{"formula": "CuAu-ordered InGaSb2", "sg": "P-4m2", "xc": "MACE-MPA-0 (machine-learned potential)", "volume [A^3/atom]": 32.9}